Computed values

ZrInCuSe₃ (space group P2₁/m); HSE06; mean electron effective mass: 0.80 m_e
IrRuGe₂ (space group P4/mmm); HSE06; formation energy: -0.19 eV/atom